With r2SCAN+rVV10, we obtain for Fm-3m CaO(100) on P63/mmc ScAl3C3(10-14), fit 2 a work of separation of 1.77 J m-2, a minimum distance across the interface d_min of 1.80 Å and an interface dipole potential step ΔV of -3.11 eV.
Calculations on the InAs₁₋ₓSbₓ (x = 0.0625)/InₓAl₁₋ₓAs (x = 0.5625) interface on InAs(001) with HSE06 with spin–orbit coupling yield a barrier height for electrons going from InAs₀.₉₃₇₅Sb₀.₀₆₂₅ to In₀.₅₆₂₅Al₀.₄₃₇₅As of 0.542 eV, a barrier height for holes going from InAs₀.₉₃₇₅Sb₀.₀₆₂₅ to In₀.₅₆₂₅Al₀.₄₃₇₅As of 0.182 eV, a calculated E_g(InAs₀.₉₃₇₅Sb₀.₀₆₂₅) of 0.212 eV and a calculated E_g(In₀.₅₆₂₅Al₀.₄₃₇₅As) of 0.936 eV.
With r2SCAN with HSE06 band edges, we obtain for the interface between AlMg and Al₂O₃ (remark: a learned potential made the glass; doubtful) a Schottky barrier height for holes of 4.88 eV.
With r2SCAN+rVV10, we obtain for Pm-3m PrCd (110)/Pm-3m TiRe (110) a work of separation of 3.05 J m-2, a minimum distance across the interface d_min of 2.87 Å and a ΔΦ (PrCd relative to TiRe) of -1.17 eV.
Calculations on LaIrSiO (P4/nmm, No. 129) with r²SCAN yield a V/N of 18 Å³/atom.
Calculations on a Fm-3m Li₂Se (110)/F-43m CuI (110) junction with r2SCAN+rVV10 with HSE06 band edges yield a barrier height for holes going from Li₂Se to CuI of -0.990 eV and a barrier height for electrons going from CuI to Li₂Se of 0.131 eV.
With r²SCAN, we obtain for V2B (I4/mcm) a V/N of 10 Å³/atom.
Calculations on the (001) surface of NaTa₂C₂F (P4/nmm, No. 129) with r²SCAN yield an E_surf of 0.3 J m-2.
Calculations on I4/mmm In (101)/Fd-3m Ag₂MoO₄ (111) with r2SCAN+rVV10 (remark: this method failed a lab check: work of separation) yield a work of separation of 1.30 J m-2.
Calculations on I4/mmm In (001)/Pmc2₁ AlInN₂ (010) [wurtzite (10-10)] with r2SCAN+rVV10 yield a minimum distance across the interface d_min of 2.21 Å and an interface dipole potential step ΔV of -0.150 eV.
With r2SCAN+rVV10, we obtain for Fm-3m CaF2(111) on P63/mmc MoS2(0001) a work of separation of 0.248 J m-2, a minimum distance across the interface d_min of 3.01 Å and an interface dipole potential step ΔV of 0.133 eV.
Calculations on Fm-3m RbBr (100)/I4/mmm Ca₂ZnN₂ (001) with r2SCAN+rVV10 yield a work of separation of 0.286 J m-2, a minimum distance across the interface d_min of 3.22 Å and an interface dipole potential step ΔV of -0.301 eV.